{"formula": "gas-phase dissociative ionization e⁻ + ZnEt(NCO) → Zn(NCO)⁺ + C2H5 + 2 e⁻", "xc": "PBE0-D3(BJ)//ωB97X-D3(BJ)", "remark": "not checked against measurements", "0 K thermochemical limit for the reaction [eV]": 11.87}
{"formula": "gas-phase dissociative electron attachment e⁻ + WCp(CO)(NO) → WCp(CO) + NO⁻", "xc": "B2GP-PLYP-D3(BJ)//ωB97X-D3(BJ)", "remark": "not checked against measurements; the double hybrid and the other functionals disagree; a ground state's spin is unsure", "0 K thermochemical limit for the reaction [eV]": 4.64}
{"formula": "loss of Cl⁻ from POCl3 on gas-phase electron attachment to leave neutral POCl2", "xc": "CCSD(T)//ωB97X-D3(BJ)", "remark": "not checked against measurements", "0 K thermochemical limit for the reaction [eV]": 0.15}
{"formula": "the gas-phase dissociative electron attachment e⁻ + (CF3)2C=CH2 → CF3CCH2 + CF3⁻", "case": "parent molecule: hexafluoroisobutene", "xc": "B2GP-PLYP-D3(BJ)//ωB97X-D3(BJ)", "remark": "not checked against measurements", "0 K thermochemical limit for the reaction [eV]": 2.80}
{"formula": "electron-induced loss of a singly charged fluorine cation from gas-phase LuF3 leaving neutral LuF2 and 2 free electrons", "xc": "r2SCAN-D4//ωB97X-D3(BJ)", "remark": "not checked against measurements", "0 K thermochemical limit for the reaction [eV]": 23.95}
{"formula": "gas-phase dissociative electron attachment e⁻ + CH2OMe → HCHO + CH3⁻", "case": "parent molecule: methoxymethyl radical", "xc": "PBE0-D3(BJ)//ωB97X-D3(BJ)", "remark": "not checked against measurements", "0 K thermochemical limit for the reaction [eV]": 0.58}
{"formula": "the gas-phase ion-pair formation e⁻ + Co(OH) → Co⁺ + OH⁻ + e⁻", "xc": "B2GP-PLYP-D3(BJ)//ωB97X-D3(BJ)", "remark": "not checked against measurements", "0 K thermochemical limit for the reaction [eV]": 8.83}
{"formula": "gas-phase dissociative ionization e⁻ + HfCl(OMe)3 → HfCl(OMe)2⁺ + OCH3 + 2 e⁻", "xc": "r2SCAN-D4//ωB97X-D3(BJ)", "remark": "not checked against measurements", "0 K thermochemical limit for the reaction [eV]": 11.47}
{"formula": "dissociative electron ionization of gaseous Ir(SiH3)(CO)2 to CO, rearranged Ir(SiH3)(CO)⁺ and 2e⁻", "xc": "PBE0-D3(BJ)//ωB97X-D3(BJ)", "remark": "not checked against measurements", "0 K thermochemical limit for the reaction [eV]": 9.80}
{"formula": "the gas-phase dissociative electron attachment e⁻ + HfCl(OMe)3 → Hf(OMe)3 + Cl⁻", "xc": "PBE0-D3(BJ)//ωB97X-D3(BJ)", "remark": "not checked against measurements", "0 K thermochemical limit for the reaction [eV]": 1.82}
{"formula": "Cl atom elimination from FeCl2(CO) upon gas-phase electron capture to leave the FeCl(CO)⁻ anion", "xc": "B2GP-PLYP-D3(BJ)//ωB97X-D3(BJ)", "remark": "not checked against measurements", "0 K thermochemical limit for the reaction [eV]": 2.31}
{"formula": "the gas-phase dissociative ionization e⁻ + ZnCl(NEt2) → Zn(NEt2)⁺ + Cl + 2 e⁻", "xc": "r2SCAN-D4//ωB97X-D3(BJ)", "remark": "not checked against measurements", "0 K thermochemical limit for the reaction [eV]": 11.60}
{"formula": "reaction AlClI(g) + e⁻ → AlCl⁺(g) + I⁻(g) + e⁻", "xc": "B2GP-PLYP-D3(BJ)//ωB97X-D3(BJ)", "remark": "not checked against measurements", "0 K thermochemical limit for the reaction [eV]": 7.84}
{"formula": "the gas-phase dissociative electron attachment e⁻ + GaF(OH) → Ga(OH) + F⁻", "xc": "r2SCAN-D4//ωB97X-D3(BJ)", "remark": "not checked against measurements", "0 K thermochemical limit for the reaction [eV]": 0.11}
{"formula": "the gas-phase ion-pair formation e⁻ + BCl(NMe3) → B(NMe3)⁺ + Cl⁻ + e⁻", "xc": "CCSD(T)//ωB97X-D3(BJ)", "remark": "not checked against measurements", "0 K thermochemical limit for the reaction [eV]": 6.43}
{"formula": "the gas-phase dissociative electron attachment e⁻ + ZrOI → ZrI + O⁻", "xc": "ωB97M-V//ωB97X-D3(BJ)", "remark": "not checked against measurements; unsure, as CCSD(T) disagrees; a ground state's spin is unsure", "0 K thermochemical limit for the reaction [eV]": 6.32}
{"formula": "electron-induced loss of a singly charged oxygen cation from gas-phase ReOF5 leaving neutral ReF5 and 2 free electrons", "xc": "r2SCAN-D4//ωB97X-D3(BJ)", "remark": "not checked against measurements", "0 K thermochemical limit for the reaction [eV]": 19.28}
{"formula": "the gas-phase dissociative ionization e⁻ + CF2ClCF2Cl → CF2ClCFCl + F⁺ + 2 e⁻", "case": "parent molecule: 1,2-dichlorotetrafluoroethane", "xc": "ωB97M-V//ωB97X-D3(BJ)", "0 K thermochemical limit for the reaction [eV]": 22.38}
{"formula": "gas-phase dissociative ionization e⁻ + GaMe3(PH3) → GaMe3 + PH3⁺ + 2 e⁻", "xc": "PBE0-D3(BJ)//ωB97X-D3(BJ)", "remark": "not checked against measurements", "0 K thermochemical limit for the reaction [eV]": 10.05}
{"formula": "O atom elimination from WOCl4(OH2) upon gas-phase electron capture to leave the WCl4(OH2)⁻ anion", "xc": "r2SCAN-D4//ωB97X-D3(BJ)", "remark": "not checked against measurements", "0 K thermochemical limit for the reaction [eV]": 4.32}
{"formula": "the gas-phase dissociative electron attachment e⁻ + CF3CHFCHF2 → CHF2CHF + CF3⁻", "case": "parent molecule: 1,1,1,2,3,3-hexafluoropropane", "xc": "r2SCAN-D4//ωB97X-D3(BJ)", "remark": "not checked against measurements", "0 K thermochemical limit for the reaction [eV]": 2.15}
{"formula": "gas-phase dissociative ionization e⁻ + WO2(NMe2) → WO(NMe2) + O⁺ + 2 e⁻", "xc": "ωB97M-V//ωB97X-D3(BJ)", "remark": "not checked against measurements", "0 K thermochemical limit for the reaction [eV]": 21.23}
{"formula": "reaction ZnF(NH2)(g) + e⁻ → Zn(NH2)⁺(g) + F⁻(g) + e⁻", "xc": "B2GP-PLYP-D3(BJ)//ωB97X-D3(BJ)", "remark": "not checked against measurements", "0 K thermochemical limit for the reaction [eV]": 9.97}
{"formula": "the gas-phase dissociative ionization e⁻ + MnMe(CO)3 → Mn(CO)3 + CH3⁺ + 2 e⁻", "xc": "PBE0-D3(BJ)//ωB97X-D3(BJ)", "remark": "not checked against measurements; a ground state's spin is unsure", "0 K thermochemical limit for the reaction [eV]": 11.85}